## ordered Ga0.2In0.8N (No. 119)
HSE06 results
volume per atom: 14.6 Å³/atom

## ordered In0.4Al0.6As0.6Sb0.4 (No. 160)
PET-OMat-S (machine-learned potential) results
bulk modulus K: 48 GPa